Computed values

ordered Ga0.2Al0.8Sb [Imm2, no. 44], neutral V_Al defect, aluminum chemical potential at its upper limit / r²SCAN / formation energy: 3.02 eV